First-principles data

Calculations on Ta(110) under 3% of biaxial compression with r2SCAN+rVV10 yield a first moment of the d-projected DOS of top-layer Ta, relative to the Fermi level of 1.27 eV.
Calculations on the gas-phase dissociative electron attachment e⁻ + SnF4(SMe2) → SnF4⁻ + Me2S with r2SCAN-D4//ωB97X-D3(BJ) (remark: not checked against measurements) yield a thermodynamic threshold (T = 0 K) of -1.45 eV.
Calculations on the reaction C3H9Si* + NH3 → C3H11NSi + H* at a full inhibitor layer of (dimethylamino)trimethylsilane (bound by SiMe3(NMe2) + H* → SiC3H9* + C2H7N; 0.7 per nm²) on methyl-terminated amorphous SiO₂ with residual OH (2.8 Si-CH₃ and 1.4 OH per nm²), a model of SiOCH (1.45 nm² cell, gas at 10 Pa) with transition-state theory on ωB97M-V//r2SCAN+rVV10 (remark: r2SCAN+rVV10 missed its lab check on layers' densities and losses; one patch of a glass that a learned potential made; the slab may have a lower form) yield an Arrhenius activation energy referenced to the adsorbed state at 250 °C of 1.43 eV, a log10 k_fwd (k_fwd in s⁻¹, adsorbed reactant) at 250 °C of -3.9, a log10 of the backward rate constant (s⁻¹) at 250 °C of 3.3, an Arrhenius activation energy of the gaseous product's desorption step, 250 °C of 0.73 eV, a base-10 logarithm of the product desorption rate constant in s⁻¹ at 250 °C of 10.9 and a base-10 logarithm of the reactive sticking coefficient, 250 °C of -15.6.
Calculations on NHNH adsorbed on the Mo(321) surface with detailed balance with unit sticking on rev-vdW-DF2 (remark: this method missed its lab check on binding energies) yield a log10(k_des/s⁻¹) at 200 °C of -20.3, a log10(k_des/s⁻¹) at 300 °C of -13.7 and a log10(k_des/s⁻¹) at 400 °C of -9.2.